Relaxed structures from a DFT study of interstitial Li at the C core of the basal 90° Shockley partial in SiC (P63mc)

They can include metastable forms and reference structures, such as a clean host or a free molecule. Learned potentials proposed many of the starting structures, and made any amorphous part.

The defect in the dipole's cell (C448LiSi448, charge -3), relaxed in r2SCAN:
897
Lattice="19.5527 -20.1928 -1.5565 17.7566 20.1928 1.5522 0 0 12.3107" pbc="T T T"
Si 8.963 -2.388 -0.17
C 8.886 -5.51 -0.055
C 17.571 -17.965 -0.013
Si 19.363 -17.34 -0.004
C 19.454 -15.447 -0.008
Si 15.944 -14.795 -0.008
Si 21.242 -14.828 -0.008
C 15.977 -12.901 -0.01
C 21.29 -12.921 -0.01
Si 14.213 -12.273 -0.011
Si 19.518 -12.289 -0.01
Si 24.857 -12.316 -0.016
C 14.207 -10.397 -0.012
C 19.523 -10.394 -0.011
C 24.867 -10.401 -0.013
Si 12.432 -9.783 -0.012
Si 17.745 -9.765 -0.012
Si 23.085 -9.758 -0.012
Si 28.432 -9.767 -0.015
C 12.41 -7.908 -0.016
C 17.722 -7.871 -0.014
C 23.077 -7.847 -0.011
C 28.44 -7.837 -0.009
Si 8.883 -7.355 -0.03
Si 14.171 -7.275 -0.013
Si 19.492 -7.241 -0.012
Si 24.859 -7.201 -0.01
Si 30.231 -7.21 -0.017
C 14.13 -5.399 -0.012
C 19.442 -5.351 -0.014
C 24.832 -5.289 -0.005
C 30.257 -5.295 -0.02
Si 10.64 -4.881 -0.016
Si 5.393 -4.816 -0.015
Si 15.877 -4.743 -0.012
Si 21.208 -4.707 -0.014
Si 32.074 -4.692 -0.01
Si 26.621 -4.621 0.028
C 10.647 -3.051 -0.008
C 5.46 -2.934 -0.011
C 15.782 -2.853 -0.009
C 21.1 -2.812 -0.018
C 32.155 -2.788 -0.015
Si 3.763 -2.238 0.016
Si 13.993 -2.246 -0.007
Si 19.283 -2.197 -0.017
Si 24.653 -2.116 0.01
Si 30.369 -2.108 -0.028
C 13.806 -0.359 0.005
C 19.091 -0.311 -0.021
C 35.99 -0.307 -0.006
C 26.569 -2.689 0.087
C 4.022 -0.348 0.08
Si 5.904 0.244 0.145
Si 12 0.232 0.053
Si 27.173 0.537 0.367
Si 9.393 0.216 1.195
C 8.032 -3.05 1.355
Si 25.087 0.531 1.401
C 8.972 2.094 1.428
C 20.221 -17.982 1.536
Si 22.028 -17.367 1.54
C 22.117 -15.467 1.534
C 16.807 -15.43 1.529
Si 23.919 -14.856 1.53
Si 18.586 -14.812 1.529
C 13.332 -12.879 1.529
C 18.63 -12.911 1.529
C 23.959 -12.942 1.525
Si 16.864 -12.281 1.528
Si 22.184 -12.299 1.528
C 11.552 -10.405 1.528
C 16.862 -10.395 1.527
C 22.193 -10.395 1.527
C 27.54 -10.415 1.524
Si 9.776 -9.803 1.527
Si 15.087 -9.773 1.527
Si 20.411 -9.762 1.527
Si 25.761 -9.76 1.526
C 9.764 -7.939 1.518
C 15.064 -7.889 1.524
C 20.393 -7.862 1.527
C 25.761 -7.836 1.529
Si 11.527 -7.312 1.531
Si 16.827 -7.254 1.526
Si 22.169 -7.227 1.527
Si 27.548 -7.192 1.534
C 6.241 -5.467 1.522
C 11.504 -5.449 1.537
C 16.779 -5.37 1.524
C 22.124 -5.332 1.527
C 27.555 -5.273 1.545
Si 8.012 -4.892 1.46
Si 13.243 -4.777 1.529
Si 18.535 -4.726 1.525
Si 23.898 -4.677 1.531
Si 29.381 -4.66 1.532
C 2.86 -2.878 1.543
C 13.173 -2.888 1.537
C 18.433 -2.834 1.523
C 23.785 -2.783 1.533
C 29.449 -2.763 1.533
Si 6.338 -2.362 1.528
Si 11.399 -2.3 1.521
Si 16.636 -2.214 1.525
Si 21.951 -2.175 1.527
Si 33.107 -2.174 1.529
C 1.307 -0.318 1.548
C 16.467 -0.327 1.516
C 21.707 -0.292 1.525
C 33.351 -0.286 1.502
Si 14.673 0.295 1.52
Si 19.912 0.328 1.53
Si 35.147 0.338 1.524
Si 29.926 0.399 1.526
C 14.415 2.188 1.524
C 19.734 2.222 1.534
C 24.914 2.385 1.548
Si 5.166 2.797 1.549
Si 10.774 2.754 1.514
Si 16.176 2.829 1.53
Si 21.476 2.864 1.535
Si 31.857 2.893 1.542
C 5.245 4.699 1.541
C 10.694 4.658 1.526
C 16.082 4.719 1.535
C 21.404 4.751 1.542
C 31.925 4.782 1.545
Si 7.055 5.299 1.518
Si 12.475 5.314 1.534
Si 17.848 5.357 1.537
Si 23.155 5.404 1.549
Si 28.433 5.457 1.548
C 7.082 7.224 1.53
C 12.448 7.225 1.538
C 17.805 7.252 1.541
C 23.123 7.283 1.548
C 28.432 7.324 1.544
Si 10.655 7.847 1.538
Si 16.017 7.87 1.54
Si 21.346 7.886 1.544
Si 26.658 7.916 1.55
C 10.657 9.767 1.542
C 16.007 9.763 1.542
C 21.329 9.763 1.543
C 26.646 9.777 1.542
Si 14.227 10.398 1.543
Si 19.557 10.394 1.544
Si 24.869 10.382 1.542
C 24.864 12.247 1.54
C 14.247 12.304 1.546
C 19.566 12.283 1.546
Si 16.034 12.927 1.547
Si 21.341 12.896 1.545
C 21.375 14.774 1.548
Si 27.659 -2.092 1.605
C 11.194 -0.399 1.596
Si 3.107 0.306 1.564
C 3.337 2.194 1.553
C 30.082 2.29 1.557
Si 26.667 2.99 1.6
C 26.67 4.848 1.573
C 16.085 14.819 1.55
Si 17.878 15.447 1.552
C 17.984 17.341 1.558
Si 16.239 17.995 1.554
C 28.154 -0.24 1.736
C 6.727 -0.53 1.766
C 8.247 -0.549 2.486
Si 8.723 -2.436 2.917
C 8.87 -5.471 3.03
Si 24.691 -2.12 3.042
C 13.891 -0.352 3.043
C 30.814 -0.252 3.015
C 24.417 -0.237 2.999
Si 22.565 0.359 3.045
Si 7.936 2.695 2.992
C 7.955 4.627 3.033
C 17.568 -17.965 3.068
Si 19.358 -17.344 3.07
C 19.452 -15.447 3.07
Si 15.953 -14.785 3.068
Si 21.242 -14.825 3.071
C 15.983 -12.895 3.069
C 21.289 -12.92 3.067
Si 14.215 -12.275 3.069
Si 19.518 -12.289 3.068
Si 24.859 -12.319 3.061
C 14.208 -10.399 3.067
C 19.523 -10.394 3.067
C 24.868 -10.403 3.065
Si 12.434 -9.786 3.067
Si 17.744 -9.765 3.066
Si 23.086 -9.76 3.066
Si 28.432 -9.767 3.064
C 12.417 -7.915 3.064
C 17.721 -7.872 3.065
C 23.077 -7.848 3.066
C 28.441 -7.838 3.072
Si 8.881 -7.332 3.052
Si 14.175 -7.276 3.062
Si 19.491 -7.242 3.065
Si 24.859 -7.203 3.068
Si 30.231 -7.211 3.074
C 14.139 -5.403 3.059
C 19.441 -5.352 3.066
C 24.833 -5.293 3.067
C 30.259 -5.296 3.083
Si 5.391 -4.823 3.07
Si 10.61 -4.802 3.06
Si 15.883 -4.744 3.064
Si 21.206 -4.708 3.066
Si 32.081 -4.701 3.075
Si 26.623 -4.624 3.074
C 5.46 -2.95 3.073
C 10.544 -2.897 3.057
C 15.8 -2.855 3.063
C 21.093 -2.817 3.066
C 32.174 -2.808 3.079
C 26.575 -2.692 3.078
Si 3.753 -2.248 3.079
Si 14.018 -2.238 3.069
Si 19.279 -2.199 3.067
Si 30.407 -2.113 3.071
C 3.912 -0.355 3.092
C 19.07 -0.315 3.064
C 35.981 -0.304 3.077
Si 5.694 0.244 3.118
Si 0.483 0.324 3.098
Si 12.106 0.261 3.113
Si 17.274 0.311 3.07
Si 32.556 0.363 3.051
C 6.049 2.128 3.067
C 11.722 2.14 3.056
C 17.083 2.206 3.071
C 22.359 2.247 3.076
C 32.706 2.256 3.076
C 27.525 2.376 3.146
Si 13.487 2.804 3.071
Si 18.834 2.843 3.072
Si 24.077 2.929 3.098
Si 34.483 2.873 3.08
Si 29.278 2.995 3.091
C 13.397 4.696 3.072
C 18.75 4.732 3.076
C 24.037 4.802 3.099
C 29.304 4.851 3.083
Si 9.76 5.262 3.066
Si 15.17 5.342 3.077
Si 20.508 5.373 3.08
Si 25.79 5.443 3.106
Si 31.077 5.437 3.083
C 9.762 7.199 3.074
C 15.13 7.243 3.079
C 20.468 7.262 3.082
C 25.775 7.312 3.092
Si 7.98 7.854 3.072
Si 13.336 7.855 3.08
Si 18.687 7.877 3.081
Si 23.999 7.903 3.087
Si 29.317 7.922 3.084
C 13.332 9.763 3.082
C 18.672 9.763 3.082
C 23.984 9.769 3.082
Si 11.551 10.413 3.081
Si 16.897 10.397 3.082
Si 22.211 10.388 3.083
C 11.566 12.337 3.085
C 16.913 12.294 3.085
C 22.21 12.265 3.083
Si 13.361 12.947 3.084
Si 18.692 12.916 3.086
Si 23.984 12.863 3.078
C 13.405 14.845 3.086
C 18.74 14.802 3.089
Si 20.523 15.425 3.088
Si 15.212 15.464 3.089
C 15.315 17.36 3.091
Si 18.887 17.981 3.096
Li 10.037 -0.651 3.363
Si 27.879 0.563 3.441
C 8.004 -3.016 4.52
Si 8.173 0.215 4.487
Si 29.964 0.538 4.471
C 8.778 2.061 4.532
C 20.221 -17.979 4.61
Si 22.03 -17.362 4.617
C 22.118 -15.466 4.607
C 16.805 -15.433 4.608
Si 23.919 -14.859 4.602
Si 18.587 -14.81 4.61
C 13.329 -12.887 4.608
C 18.63 -12.911 4.607
C 23.959 -12.943 4.601
Si 16.863 -12.28 4.608
Si 22.184 -12.3 4.605
C 11.552 -10.405 4.605
C 16.862 -10.394 4.606
C 22.193 -10.396 4.605
C 27.54 -10.416 4.6
Si 9.777 -9.801 4.602
Si 15.087 -9.77 4.605
Si 20.412 -9.762 4.605
Si 25.761 -9.759 4.603
C 9.765 -7.937 4.589
C 15.063 -7.886 4.604
C 20.394 -7.86 4.605
C 25.761 -7.834 4.607
Si 11.525 -7.3 4.593
Si 16.826 -7.253 4.604
Si 22.172 -7.224 4.605
Si 27.544 -7.184 4.611
C 6.239 -5.468 4.605
C 11.503 -5.432 4.586
C 16.777 -5.369 4.605
C 22.129 -5.326 4.605
C 27.535 -5.251 4.623
Si 7.999 -4.865 4.573
Si 13.255 -4.783 4.598
Si 18.533 -4.725 4.606
Si 23.908 -4.671 4.604
Si 29.338 -4.612 4.609
C 2.872 -2.87 4.628
C 13.204 -2.921 4.596
C 18.427 -2.834 4.607
C 23.818 -2.768 4.597
C 29.336 -2.639 4.605
Si 6.324 -2.296 4.614
Si 11.452 -2.271 4.618
Si 16.628 -2.215 4.61
Si 21.961 -2.173 4.599
Si 33.117 -2.173 4.61
C 11.447 -0.465 4.593
C 6.422 -0.407 4.645
C 1.336 -0.321 4.644
C 16.445 -0.33 4.616
C 21.706 -0.294 4.575
C 33.348 -0.284 4.608
Si 14.636 0.283 4.627
Si 19.907 0.326 4.596
Si 35.147 0.341 4.622
Si 25.123 0.388 4.598
C 3.356 2.183 4.639
C 14.412 2.182 4.612
C 19.728 2.22 4.61
C 24.959 2.287 4.63
C 30.14 2.389 4.619
Si 10.697 2.632 4.588
Si 5.195 2.769 4.64
Si 16.171 2.822 4.613
Si 21.469 2.865 4.613
Si 31.892 2.937 4.62
C 10.658 4.596 4.602
C 5.255 4.679 4.622
C 16.082 4.715 4.614
C 21.4 4.751 4.618
C 26.668 4.835 4.648
C 31.942 4.81 4.62
Si 7.063 5.279 4.595
Si 12.453 5.284 4.611
Si 17.848 5.355 4.616
Si 23.148 5.415 4.626
Si 28.433 5.448 4.632
C 7.085 7.214 4.607
C 12.439 7.209 4.615
C 17.805 7.251 4.619
C 23.119 7.29 4.625
C 28.432 7.319 4.624
Si 10.654 7.845 4.613
Si 16.018 7.87 4.619
Si 21.344 7.889 4.622
Si 26.658 7.916 4.628
C 10.658 9.766 4.618
C 16.007 9.764 4.621
C 21.327 9.764 4.622
C 26.646 9.777 4.619
Si 14.228 10.401 4.62
Si 19.555 10.394 4.622
Si 24.871 10.386 4.62
C 14.247 12.307 4.623
C 19.564 12.282 4.624
C 24.864 12.256 4.617
Si 16.034 12.928 4.624
Si 21.339 12.895 4.623
C 16.086 14.82 4.627
C 21.373 14.772 4.625
Si 17.88 15.45 4.63
C 17.986 17.345 4.636
Si 16.237 17.996 4.632
Si 27.385 -2.066 4.671
Si 3.156 0.293 4.671
Si 26.673 2.973 4.672
C 26.895 -0.234 4.796
C 8.852 -0.57 5.899
Si 8.861 -2.345 6.039
C 17.571 -17.965 6.143
C 19.454 -15.447 6.147
Si 15.944 -14.794 6.147
Si 21.243 -14.829 6.146
C 15.977 -12.901 6.145
C 21.29 -12.922 6.145
Si 14.212 -12.272 6.145
Si 19.518 -12.289 6.145
Si 24.857 -12.316 6.139
C 14.206 -10.395 6.143
C 19.523 -10.394 6.144
C 24.867 -10.401 6.142
Si 12.431 -9.78 6.142
Si 17.745 -9.764 6.144
Si 23.085 -9.758 6.143
Si 28.432 -9.767 6.14
C 12.41 -7.905 6.137
C 17.722 -7.871 6.143
C 23.077 -7.846 6.144
C 28.44 -7.838 6.146
Si 8.883 -7.34 6.126
Si 14.171 -7.273 6.143
Si 19.492 -7.24 6.144
Si 24.859 -7.201 6.145
Si 30.231 -7.21 6.138
C 8.882 -5.492 6.104
C 14.131 -5.4 6.145
C 19.441 -5.351 6.144
C 24.832 -5.289 6.15
C 30.257 -5.295 6.135
Si 5.396 -4.813 6.147
Si 10.629 -4.824 6.128
Si 15.876 -4.742 6.144
Si 21.207 -4.707 6.143
Si 32.075 -4.692 6.145
C 10.607 -2.975 6.121
C 15.784 -2.853 6.148
C 21.098 -2.812 6.141
C 32.155 -2.788 6.141
Si 13.994 -2.238 6.146
Si 19.279 -2.197 6.145
Si 30.369 -2.108 6.127
C 19.077 -0.312 6.148
C 24.24 -0.262 6.101
C 30.634 -0.218 6.08
Si 11.977 0.225 6.144
Si 22.5 0.35 6.125
Si 32.491 0.374 6.128
C 11.693 2.125 6.139
C 22.35 2.247 6.147
Si 7.949 2.709 6.121
Si 13.465 2.785 6.144
C 7.957 4.639 6.136
C 13.389 4.685 6.149
Si 9.762 5.266 6.141
C 9.763 7.201 6.15
Si 7.981 7.853 6.148
Si 19.364 -17.341 6.151
Si 26.621 -4.621 6.183
C 5.466 -2.93 6.157
C 26.568 -2.689 6.242
Si 3.768 -2.236 6.179
Si 24.652 -2.116 6.165
C 4.015 -0.35 6.239
C 13.82 -0.356 6.183
C 35.997 -0.307 6.152
Si 0.482 0.324 6.17
Si 17.264 0.31 6.16
C 6.093 2.126 6.196
C 17.079 2.204 6.155
C 32.694 2.256 6.156
C 27.518 2.355 6.224
Si 18.833 2.84 6.153
Si 24.07 2.933 6.151
Si 29.274 2.949 6.175
Si 34.476 2.865 6.157
C 18.749 4.729 6.156
C 24.034 4.804 6.157
C 29.297 4.823 6.169
Si 15.163 5.334 6.151
Si 20.507 5.371 6.158
Si 25.791 5.443 6.18
Si 31.069 5.423 6.16
C 15.128 7.238 6.155
C 20.467 7.261 6.16
C 25.774 7.312 6.168
Si 13.335 7.853 6.153
Si 18.686 7.876 6.159
Si 23.999 7.904 6.164
Si 29.317 7.923 6.161
C 13.333 9.76 6.157
C 18.671 9.763 6.161
C 23.984 9.77 6.159
Si 11.553 10.408 6.158
Si 16.897 10.397 6.161
Si 22.211 10.388 6.16
C 11.571 12.326 6.162
C 16.913 12.294 6.163
C 22.21 12.265 6.161
Si 13.364 12.945 6.164
Si 18.693 12.917 6.163
Si 23.984 12.865 6.158
C 13.41 14.843 6.168
C 18.742 14.804 6.167
Si 20.527 15.429 6.169
Si 15.215 15.464 6.168
C 15.322 17.36 6.172
Si 18.896 17.981 6.18
Si 5.916 0.22 6.301
Si 27.173 0.537 6.522
Si 9.319 0.198 7.426
Si 8.014 -4.891 7.64
C 8.037 -3.073 7.579
Si 25.088 0.532 7.555
C 8.96 2.106 7.611
C 20.222 -17.98 7.692
Si 22.029 -17.366 7.695
C 22.118 -15.466 7.689
C 16.807 -15.43 7.684
Si 23.919 -14.856 7.683
Si 18.585 -14.812 7.684
C 13.331 -12.879 7.684
C 18.63 -12.911 7.684
C 23.959 -12.941 7.68
Si 16.863 -12.281 7.683
Si 22.184 -12.298 7.683
C 11.551 -10.405 7.682
C 16.862 -10.395 7.682
C 22.193 -10.394 7.682
C 27.54 -10.413 7.679
Si 9.776 -9.802 7.68
Si 15.087 -9.772 7.682
Si 20.411 -9.762 7.683
Si 25.76 -9.759 7.681
C 9.763 -7.938 7.67
C 15.063 -7.888 7.68
C 20.393 -7.861 7.683
C 25.761 -7.836 7.684
Si 11.524 -7.304 7.677
Si 16.825 -7.252 7.682
Si 22.169 -7.227 7.682
Si 27.548 -7.192 7.689
C 6.24 -5.47 7.682
C 11.497 -5.439 7.675
C 16.775 -5.368 7.683
C 22.123 -5.332 7.683
C 27.556 -5.273 7.7
Si 13.234 -4.769 7.677
Si 18.53 -4.724 7.683
Si 23.897 -4.677 7.687
Si 29.381 -4.659 7.687
C 2.867 -2.876 7.707
C 13.154 -2.882 7.682
C 18.423 -2.832 7.684
C 23.785 -2.783 7.689
C 29.449 -2.763 7.688
Si 6.357 -2.365 7.709
Si 11.368 -2.277 7.665
Si 16.619 -2.212 7.688
Si 21.95 -2.175 7.684
Si 33.108 -2.174 7.684
C 11.134 -0.403 7.712
C 1.32 -0.319 7.713
C 16.418 -0.327 7.708
C 21.706 -0.292 7.682
C 33.352 -0.286 7.657
Si 3.129 0.302 7.734
Si 14.588 0.284 7.723
Si 19.91 0.328 7.689
Si 35.149 0.338 7.68
Si 29.926 0.399 7.681
C 3.343 2.19 7.714
C 14.392 2.18 7.697
C 19.733 2.222 7.69
C 30.082 2.29 7.712
C 24.914 2.385 7.702
Si 10.748 2.746 7.668
Si 5.174 2.784 7.708
Si 16.159 2.82 7.692
Si 21.476 2.865 7.69
Si 31.856 2.893 7.696
C 5.248 4.691 7.698
C 10.691 4.656 7.684
C 16.075 4.713 7.692
C 21.404 4.751 7.697
C 26.67 4.848 7.727
C 31.924 4.782 7.7
Si 7.056 5.301 7.672
Si 12.47 5.308 7.688
Si 17.843 5.353 7.694
Si 23.154 5.404 7.705
Si 28.432 5.457 7.703
C 7.082 7.226 7.685
C 12.447 7.222 7.693
C 17.802 7.249 7.697
C 23.123 7.283 7.703
C 28.432 7.325 7.699
Si 10.655 7.845 7.691
Si 16.015 7.867 7.696
Si 21.346 7.886 7.699
Si 26.658 7.918 7.704
C 10.657 9.766 7.696
C 16.006 9.762 7.698
C 21.328 9.762 7.699
C 26.646 9.779 7.695
Si 14.227 10.398 7.698
Si 19.557 10.394 7.699
Si 24.87 10.386 7.697
C 14.247 12.304 7.701
C 19.566 12.284 7.702
C 24.864 12.252 7.694
Si 16.034 12.927 7.702
Si 21.341 12.897 7.701
C 16.087 14.819 7.706
C 21.376 14.776 7.705
Si 17.881 15.448 7.708
C 17.989 17.341 7.715
Si 16.243 17.995 7.711
Si 27.659 -2.092 7.76
Si 26.668 2.991 7.755
C 28.154 -0.24 7.891
C 6.707 -0.536 7.964
C 8.248 -0.534 8.73
Si 8.786 -2.359 9.088
Si 7.938 2.719 9.146
C 17.566 -17.965 9.222
Si 19.356 -17.342 9.224
C 19.451 -15.446 9.225
Si 15.952 -14.785 9.223
Si 21.241 -14.823 9.225
C 15.983 -12.895 9.224
C 21.289 -12.919 9.222
Si 14.215 -12.275 9.225
Si 19.517 -12.288 9.223
Si 24.858 -12.316 9.216
C 14.208 -10.399 9.222
C 19.522 -10.394 9.222
C 24.868 -10.401 9.22
Si 12.433 -9.786 9.219
Si 17.744 -9.765 9.221
Si 23.086 -9.759 9.221
Si 28.431 -9.766 9.22
C 12.414 -7.915 9.212
C 17.721 -7.871 9.221
C 23.077 -7.847 9.221
C 28.44 -7.837 9.228
Si 8.882 -7.343 9.21
Si 14.171 -7.274 9.216
Si 19.49 -7.241 9.221
Si 24.859 -7.202 9.223
Si 30.231 -7.211 9.23
C 8.875 -5.491 9.193
C 14.129 -5.398 9.214
C 19.439 -5.351 9.222
C 24.834 -5.293 9.223
C 30.259 -5.296 9.238
Si 5.396 -4.822 9.231
Si 10.61 -4.819 9.204
Si 15.873 -4.74 9.219
Si 21.205 -4.708 9.222
Si 32.08 -4.701 9.23
Si 26.623 -4.624 9.23
C 5.469 -2.949 9.249
C 10.563 -2.929 9.21
C 15.772 -2.849 9.223
C 21.091 -2.816 9.221
C 32.174 -2.808 9.234
C 26.576 -2.693 9.233
Si 3.764 -2.249 9.248
Si 13.973 -2.241 9.225
Si 19.275 -2.198 9.223
Si 24.693 -2.12 9.196
Si 30.407 -2.113 9.225
C 19.065 -0.313 9.221
C 30.814 -0.252 9.17
C 35.982 -0.303 9.233
C 24.421 -0.237 9.153
Si 17.266 0.313 9.229
Si 22.57 0.36 9.199
Si 32.555 0.363 9.205
C 6.058 2.128 9.239
C 11.668 2.122 9.238
C 17.082 2.207 9.227
C 22.362 2.248 9.23
C 32.705 2.256 9.231
Si 13.457 2.779 9.234
Si 18.834 2.844 9.226
Si 34.483 2.873 9.235
Si 29.278 2.995 9.246
C 7.952 4.643 9.193
C 13.382 4.68 9.23
C 18.749 4.732 9.231
C 29.304 4.852 9.238
Si 9.758 5.272 9.218
Si 15.16 5.332 9.232
Si 20.508 5.373 9.235
Si 31.077 5.437 9.238
C 9.761 7.204 9.23
C 15.126 7.237 9.235
C 20.467 7.262 9.237
C 25.775 7.312 9.247
Si 7.979 7.857 9.227
Si 13.334 7.855 9.234
Si 18.686 7.877 9.235
Si 24 7.903 9.241
Si 29.317 7.922 9.238
C 13.332 9.763 9.237
C 18.672 9.763 9.237
C 23.984 9.769 9.236
Si 11.551 10.413 9.236
Si 16.897 10.397 9.237
Si 22.21 10.388 9.238
C 11.566 12.337 9.24
C 16.913 12.294 9.24
C 22.21 12.264 9.239
Si 13.362 12.947 9.239
Si 18.693 12.916 9.241
Si 23.983 12.863 9.234
C 13.405 14.845 9.241
C 18.742 14.803 9.246
Si 20.526 15.426 9.247
Si 15.213 15.464 9.244
C 15.316 17.36 9.246
C 3.946 -0.354 9.279
C 13.71 -0.361 9.278
Si 5.742 0.235 9.331
Si 11.819 0.221 9.302
Si 0.485 0.325 9.255
C 27.525 2.376 9.301
Si 24.078 2.93 9.253
C 24.037 4.803 9.254
Si 25.79 5.444 9.261
Si 18.893 17.981 9.256
Si 27.879 0.563 9.597
Si 8.308 0.207 10.492
Si 29.964 0.538 10.626
C 9.766 -7.948 10.746
Si 11.527 -7.315 10.746
C 11.503 -5.452 10.738
Si 8.013 -4.871 10.723
C 8.041 -3.013 10.677
C 21.713 -0.293 10.727
Si 19.917 0.328 10.744
C 8.789 2.078 10.68
Si 7.061 5.29 10.75
C 20.217 -17.977 10.764
Si 22.025 -17.356 10.771
C 22.116 -15.461 10.762
C 16.805 -15.433 10.763
Si 23.915 -14.853 10.756
Si 18.586 -14.81 10.765
C 13.329 -12.888 10.764
C 18.63 -12.91 10.763
C 23.958 -12.939 10.756
Si 16.863 -12.28 10.763
Si 22.183 -12.298 10.76
C 11.554 -10.406 10.76
C 16.861 -10.394 10.761
C 22.192 -10.395 10.76
C 27.539 -10.414 10.756
Si 9.777 -9.809 10.757
Si 15.086 -9.769 10.759
Si 20.411 -9.762 10.761
Si 25.761 -9.758 10.759
C 15.061 -7.885 10.757
C 20.394 -7.86 10.76
C 25.761 -7.834 10.762
Si 16.824 -7.252 10.758
Si 22.172 -7.224 10.76
Si 27.544 -7.184 10.767
C 6.248 -5.468 10.762
C 16.773 -5.367 10.758
C 22.13 -5.327 10.76
C 27.535 -5.251 10.779
Si 13.245 -4.789 10.755
Si 18.53 -4.724 10.76
Si 23.908 -4.671 10.759
Si 29.338 -4.612 10.764
C 2.866 -2.871 10.784
C 13.179 -2.91 10.761
C 18.42 -2.832 10.76
C 23.82 -2.768 10.751
C 29.336 -2.639 10.761
Si 11.406 -2.358 10.774
Si 6.357 -2.301 10.781
Si 16.618 -2.213 10.761
Si 21.964 -2.173 10.752
Si 33.116 -2.173 10.765
Si 27.386 -2.067 10.827
C 1.337 -0.32 10.802
C 16.424 -0.327 10.764
C 33.346 -0.284 10.763
Si 3.154 0.299 10.829
Si 14.607 0.288 10.772
Si 35.144 0.341 10.775
Si 25.124 0.388 10.754
C 3.354 2.189 10.797
C 14.41 2.183 10.764
C 19.733 2.222 10.762
C 24.96 2.287 10.785
C 30.14 2.389 10.775
Si 10.683 2.678 10.75
Si 5.192 2.781 10.795
Si 16.171 2.824 10.765
Si 21.472 2.866 10.766
Si 31.892 2.937 10.775
Si 26.673 2.973 10.827
C 10.656 4.617 10.764
C 5.253 4.687 10.778
C 16.08 4.715 10.769
C 21.402 4.752 10.773
C 26.668 4.835 10.804
C 31.942 4.81 10.775
Si 12.453 5.291 10.766
Si 17.847 5.356 10.77
Si 23.149 5.416 10.78
Si 28.434 5.448 10.787
C 7.084 7.22 10.764
C 12.439 7.213 10.771
C 17.804 7.251 10.774
C 23.12 7.29 10.779
C 28.432 7.319 10.779
Si 10.653 7.849 10.769
Si 16.016 7.868 10.773
Si 21.344 7.889 10.777
Si 26.658 7.915 10.782
C 10.658 9.768 10.774
C 16.007 9.763 10.775
C 21.327 9.764 10.777
C 26.646 9.776 10.773
Si 14.227 10.401 10.775
Si 19.556 10.395 10.777
Si 24.87 10.384 10.775
C 14.247 12.307 10.778
C 19.565 12.282 10.779
C 24.864 12.251 10.772
Si 16.034 12.928 10.779
Si 21.34 12.895 10.779
C 16.085 14.82 10.783
C 21.375 14.772 10.783
Si 17.879 15.45 10.785
C 17.985 17.345 10.792
Si 16.237 17.996 10.787
C 6.56 -0.407 10.883
C 11.021 -0.53 10.981
C 26.896 -0.234 10.952
C 9.477 -0.555 11.691
C 30.633 -0.218 12.235
C 24.242 -0.262 12.256
Si 0.472 0.327 12.321
Si 17.287 0.314 12.292
Si 22.502 0.351 12.279
Si 32.49 0.374 12.284
C 11.7 2.123 12.286
C 17.088 2.207 12.301
C 22.351 2.247 12.302
C 32.694 2.255 12.311
Si 7.946 2.72 12.26
Si 13.479 2.795 12.295
Si 18.839 2.843 12.304
Si 24.071 2.933 12.306
Si 29.274 2.949 12.33
Si 34.475 2.865 12.313
C 7.957 4.643 12.289
C 13.39 4.69 12.304
C 18.751 4.731 12.309
C 24.035 4.804 12.313
C 29.297 4.822 12.324
Si 9.76 5.277 12.3
Si 15.166 5.338 12.306
Si 20.509 5.373 12.312
Si 25.791 5.443 12.336
Si 31.069 5.422 12.316
C 9.762 7.207 12.307
C 15.128 7.24 12.311
C 20.468 7.262 12.315
C 25.775 7.311 12.324
Si 7.98 7.856 12.305
Si 13.335 7.856 12.308
Si 18.687 7.877 12.313
Si 23.999 7.902 12.319
Si 29.319 7.922 12.316
C 13.333 9.761 12.312
C 18.672 9.763 12.315
C 23.984 9.768 12.315
Si 11.553 10.409 12.314
Si 16.897 10.397 12.315
Si 22.211 10.388 12.315
C 11.571 12.326 12.318
C 16.913 12.294 12.318
C 22.212 12.266 12.316
Si 13.363 12.945 12.319
Si 18.693 12.917 12.318
Si 23.987 12.863 12.313
C 13.41 14.843 12.323
C 18.741 14.804 12.322
Si 20.525 15.428 12.323
Si 15.214 15.464 12.323
C 15.32 17.36 12.326
Si 18.892 17.981 12.335
C 6.089 2.14 12.352
C 27.518 2.355 12.379
